First-principles data

Within HSE06, a nearest-neighbor Clᵢ–V(Si) pair in diamond cubic Si (in its lowest form at each charge) (remark: the spin is unsure) is found to have a relaxation volume of the defect with charge +1, electron chemical potential at the VBM of 10.9 Å^3, a relaxation volume of the defect with charge +1, electron chemical potential at the CBM of 8.0 Å^3, a lower bound over defect orientations of the formation energy change per unit tensile biaxial strain in the (001) plane, charge +1, Fermi level at VBM of -111 meV/%, a (dE_f/dε_∥)_max over orientations, (001) biaxial strain, tension positive, q = +1, E_F = E_VBM of -28 meV/%, a minimum ∂E_form/∂ε over orientations, uniaxial tension along [110] with lateral relaxation, charge state +1, Fermi level at E_v of -52 meV/% and a formation energy change per unit tensile strain under [110] uniaxial stress, highest value over orientations, q = +1, E_F at the valence band maximum of 13 meV/%. bulk GaAs (F-43m) in which C substitutes for 6.25% of the As (N_C = 1.4×10²¹ cm⁻³) (periodic array of neutral dopants, at the undoped r2SCAN lattice) was studied in r2SCAN, where its ⟨Δa/a⟩ expected on full cell relaxation equals -1.218 % and its solute lattice expansion coefficient (linear strain per solute number density) equals -8.87 Å^3. the fragmentation of an isolated Sb(SiH₃)₂ molecule into Sb(SiH₃)⁻ and SiH₃ upon electron attachment was studied in CCSD(T)//ωB97X-D3(BJ) (remark: not checked against measurements), where its 0 K thermochemical limit for the reaction equals 0.64 eV. Within r2SCAN, Ag on Hf's site in monoclinic HfO2 (P21/c) (net spin 1 μB at charge 0 and 0 μB at charge -1) (remark: one charge is never the lowest (negative U); from an extrapolated curve; such values missed their lab check) is found to have a reorganisation energy λ for q = 0, starting at the q = -1 equilibrium geometry of 0.91 eV and a S (q = 0, from the q = -1 geometry) of 28. cerium-doped HfO₂ in the polar Pca2_1 phase, Ce on 9.38% of cation sites (stress-free, one quasi-random Hf29Ce3O64 cell, uniform polarization reversal with oxygen crossing the cation planes, through Pbcm) was studied in r2SCAN (remark: not checked against measurements), where its ΔE_sw (switching barrier) equals 175.3 meV per formula unit, its energy of the switched state relative to the initial state, with the dopant sites unchanged equals -0.2 meV per formula unit and its spontaneous polarization P_s (half the switched charge along c) equals 71.7 μC/cm². An O atom (bonded to H and C, and to Ru of the surface) of intact adsorbed MeOH on bare Ru(0001) (coverage 0.99 per nm²) was studied in RPBE ΔSCF on r2SCAN+rVV10 geometries (remark: not checked against measurements), where its core-level O 1s binding-energy shift (relative to O bonded to H and C in gaseous MeOH, after adding the adsorbate-free surface's work function) equals -1.16 eV. Within HSE06 ΔSCF on r2SCAN+rVV10 geometries, a Si atom (bonded to O and 3 C) of intact adsorbed SiMe3(OEt) on dehydrated a-SiO₂ (strained, exposed Si sites, 1.4 free OH nm⁻²) (coverage 0.69 per nm²) (remark: not checked against measurements; one small patch, and a learned potential made the glass; the surface is metastable, as it has a lower form) is found to have a core-level Si 2p3/2 binding-energy shift (relative to Si bonded to O and 3 C in gaseous SiMe3(OEt)) of 1.31 eV. Within HSE06-D3//r2SCAN+rVV10, SnH4 adsorbed on hydroxylated α-Al2O3(0001), with 15.3 bridging OH per nm² (coverage 0.73 per nm², intact) (remark: not checked against measurements) is found to have an E_slab+ads − E_slab − E_ads,free of -0.49 eV. Within B3LYP-D4/C-PCM, the first transition state in the aqueous cleavage of the Si-N bond of Si(OH)3-NHSiH3 (a cluster model of silicon nitride) by water (helped by H2PO4⁻) (3 further explicit waters, etchant at 1 mol/L, associative path; at this point: Si-O forms) is found to have a length of the Si–N bond to the leaving group of 1.901 Å, an abs(ν_imag) of 157 cm^-1, a Si-O distance (forming bond) of 2.272 Å and a bond angle between the attacking and departing groups of 175 °. Within scalar-relativistic r2SCAN, the Ga–Nb pair (neutral atoms, isolated) (lowest electronic state found, positive if the Nb end is positive) is found to have an electric dipole moment at an internuclear distance of 1.3 Å of 4.67 D, an electric dipole moment at an internuclear distance of 1.4 Å of 4.42 D, an electric dipole moment at an internuclear distance of 1.5 Å of 3.04 D, an electric dipole moment at an internuclear distance of 1.6 Å of 3.02 D, an electric dipole moment at an internuclear distance of 1.8 Å of 2.73 D and an electric dipole moment at an internuclear distance of 2 Å of 1.01 D. the gas-phase reaction SiH(NMe2)3 + NH3 → Si(NH2)(NMe2)3 + H2 was studied in PBE0-D3(BJ), where its transition-state imaginary wavenumber (magnitude) equals 1240 cm^-1, its length of the N-H bond being cleaved at the first-order saddle point equals 1.200 Å, its length of the Si-H bond being cleaved at the first-order saddle point equals 1.890 Å, its H-H distance of the forming bond at the TS equals 1.125 Å and its d_TS(Si-N), forming bond equals 1.895 Å. an O vacancy near the interface of amorphous Al2O3 on bixbyite In2O3(001) (7.3 Å into the bixbyite In2O3 from interface 1) was studied in HISS (remark: one site in one model; the same calculation in HSE06 missed its lab check), where its +2/+1 thermodynamic transition level with respect to the VBM of bixbyite In₂O₃ equals 3.35 eV and its +1/0 thermodynamic transition level with respect to the VBM of bixbyite In₂O₃ equals 3.38 eV.